Calculated properties

Q: What does PBE give for magnesium metasilicate (R3c) (+2.4% (0001) biaxial strain)?
A: The strain component in the direction normal to (0001) is -1.248 %.

Q: What does PBEsol give for Ta4CN (P31m) (+0.5% (0001) biaxial strain)?
A: The strain component in the direction normal to (0001) is -0.379 %.